Calculated properties

- 2H-MoS2, C_S–v_S, 2H polytype, at the measured lattice, charge -1, Cs but nearly C3v symmetry, local vibrational mode: the 3rd highest of 3: PBEsol harmonic vibrational wavenumber 529 1/cm
- α-cristobalite SiO2(101) with 4.9 single silanols per nm², loss peak (mostly the O-C stretch of CH3 bonded to O) in the infrared difference spectrum (after less before, reacting groups only, field normal to the surface, 20 cm-1 line width) of the step O-Hf(OMe)3* + H2S → O-Hf(OMe)2(SH)* + MeOH (earlier: Hf(OMe)4 monomer binds at O-H and loses OMe as MeOH), 1.6 nm² cell: r²SCAN+rVV10 (remark: such values missed their lab check in r2SCAN+rVV10; the product may have lower forms) ω_harm 1206 1/cm
- wurtzite AlN, Zr_Al–H_i, charge -1, Cs symmetry, local vibrational mode: the 3rd highest of 3: HSE06 at r²SCAN's lattice harmonic vibrational wavenumber 1225 1/cm
- Si(001)-(2×1):H surface (termination intact outside the sites involved), band of the symmetric Ge-H stretch of GeH2 bonded to two Ge (one mode per cell) at the reacting site after the step Ge2H6(g) → Ge2H5* + H* (at the two atoms of one dimer (bare Si and bare Ge)), cell covering 2.4 square nanometres: r²SCAN+rVV10 (remark: the product may have lower forms) ω_harm 2100 1/cm, anharmonic vibrational frequency in the Morse approximation 2021 1/cm, ω_harm (D in place of H) 1492 1/cm
- H/Ge(111) at 1 ML coverage (one H atop each surface Ge), band of the symmetric Si-C stretch of CH3 bonded to Si (one mode per cell) at the reacting site after the step Ge-H* + SiMe3(NMe2) → Ge-SiMe3* + HNMe2, cell covering 1.2 square nanometres: r²SCAN+rVV10 (remark: the product may have lower forms) ω_harm 631 1/cm, ω_harm (D in place of H) 565 1/cm
- (2×2)-O/Ru(0001), 0.25 ML in hcp hollow sites, band of the antisymmetric Ti-N stretch of N bonded to two C and Ti (mixed with the rock of CH3 bonded to N; one mode per cell) at the reacting site after the step Ti(NMe2)4 → Ti(NMe2)3* + NMe2*, cell covering 1.0 square nanometres: r²SCAN+rVV10 (remark: such values missed their lab check in r2SCAN+rVV10; the product may have lower forms) ω_harm 565 1/cm, ω_harm (D in place of H) 511 1/cm
- wurtzite GaN (space group P6_3mc), B_Ga–O_N, charge +1, Cs symmetry, local vibrational mode: the 3rd highest of 10, mostly of atoms other than the defect's B and O: RPBE at r²SCAN's lattice harmonic vibrational wavenumber 801 1/cm
- bare Rh(111), band of the symmetric Rh-O stretch of OH bonded to three Rh (one mode per cell) at the reacting site after the step H2O → OH* + H* (H2O dissociates at a bond to H), 1.0 nm² cell: PBEsol (remark: such values missed their lab check in r2SCAN+rVV10; the product may have lower forms) ω_harm 426 1/cm
- uncovered (110) face of molybdenum, band of the bend of CH bonded to two C and two Mo (the 7th highest in wavenumber of 7 such; 3 modes per cell) at the reacting site before the step C5H5* → C5H4* + H* (earlier: Cp is adsorbed alone), cell covering 1.1 square nanometres: rev-vdW-DF2 (remark: such values missed their lab check in r2SCAN+rVV10) intensity-weighted average harmonic wavenumber 750 1/cm
- ZB InP, O_P–H_i, charge +2, Cs symmetry, local vibrational mode: the highest of 5, mainly a stretch of O-H: PBEsol at r²SCAN's lattice (remark: the structure may be metastable in r2SCAN) harmonic wavenumber for a supercell of 64 lattice sites with single-k-point sampling 3474 1/cm
- alpha-Al2O3 (space group R-3c), C on Al's site next to C on Al's site, charge -2, Ci symmetry, local vibrational mode: the 3rd highest of 5, shared by the defect's C and C: RPBE at r²SCAN's lattice (remark: its lab check passed, but had no case like this) harmonic vibrational wavenumber 1341 1/cm
- CuAu-I ordered InGaAs2 (space group P-4m2), Be on Ga's site next to a vacancy of As, In and Ga in alternate (001) planes (the real alloy is mostly random), charge +2, Cs symmetry, local vibrational mode: the 2nd highest of 3: HSE06 at r²SCAN's lattice harmonic wavenumber for a supercell of 64 lattice sites with single-k-point sampling 534 1/cm
- 2H-WSe2 (space group P63/mmc), Mo on W's site next to P on Se's site, 2H polytype, at the measured lattice, charge 0, Cs symmetry, local vibrational mode: the 2nd highest of 3, mainly a stretch of W-P: PBEsol harmonic vibrational wavenumber 349 1/cm
- uncovered (111) face of silver, band of the umbrella of CH3 bonded to Si (3 modes per cell) at the reacting site after the step SiMe3(NMe2) → SiMe3* + NMe2*, cell covering 1.2 square nanometres: PBEsol (remark: such values missed their lab check in r2SCAN+rVV10; the product may have lower forms) intensity-weighted average harmonic wavenumber 1194 1/cm
- β-Si3N4(0001) with 6.0 NH2 and 6.0 NH per nm², band of the twist of NH2 bonded to Hf and Si (mixed with the N-N stretch of NH2 bonded to Hf and N; wag of NH2 bonded to Hf and N; the higher in wavenumber of 2 such; 2 modes per cell) at the reacting site after the step N-HfCl3* + N2H4 → N-HfCl2(NHNH2)* + HCl (earlier: HfCl4 binds at N-H and loses Cl as HCl), 1.5 nm² cell: PBEsol (remark: such values missed their lab check in r2SCAN+rVV10; the product may have lower forms) intensity-weighted average harmonic wavenumber 1015 1/cm
- ferroelectric orthorhombic HfO2, C_O–C_O, charge -1, at a 4-fold site of O, C1 symmetry, local vibrational mode: the 2nd highest of 2, an asymmetric Hf-C-Hf stretch: PBEsol at r²SCAN's lattice (remark: its lab check passed, but had no case like this; may lie within the host's longitudinal optical band) harmonic vibrational wavenumber 802 1/cm